Calculated properties

formula & system & functional & remark & result \\
\hline
thermal ALD of TiSi2 on Si/Ti-terminated C54-TiSi2(131) (axes a < b < c) from Ti(N(CH3)2)2Cl2, then Si2Cl6, then H2 & doses: 10 Pa for 2 s then 100 Pa for 10 s then 100 Pa for 10 s, with 5 s purges & a mean-field microkinetic model on RPBE//rev-vdW-DF2 (worse than guessing on published processes) & this model missed its lab check; growth from the precursor alone may be false; the model has no sink for the precursor's carbon, so any that stays limits growth; saturation is unsure, as dense layers rebuild the surface; no growth of TiSi2; that may be false, as this functional puts deposition too far uphill & net Si growth per cycle (100 °C) 0.00 atoms/nm²; net Ti growth per cycle (100 °C) 0.00 atoms/nm²; net Si growth per cycle (200 °C) 0.00 atoms/nm²; net Ti growth per cycle (200 °C) 0.00 atoms/nm²; net Si growth per cycle (300 °C) 0.00 atoms/nm²; net Ti growth per cycle (300 °C) 0.011 atoms/nm² \\
thermal ALD of ZrSi2 on Si-terminated ZrSi2(021) (axes c < a < b) from Zr(CH3O)(MeCp)2(CH3), then SiH2Cl2 & doses: 10 Pa for 2 s then 100 Pa for 10 s, with 5 s purges & a mean-field microkinetic model on RPBE//rev-vdW-DF2 (worse than guessing on published processes) & this model missed its lab check; the model has no sink for the precursor's carbon, so any that stays limits growth; some by-products' volatility is assumed; no growth of ZrSi2; that may be false, as this functional puts deposition too far uphill & net Si growth per cycle (100 °C) 0.00 atoms/nm²; net Zr growth per cycle (100 °C) 0.00 atoms/nm²; net Si growth per cycle (200 °C) 0.00 atoms/nm²; net Zr growth per cycle (200 °C) 0.00 atoms/nm² \\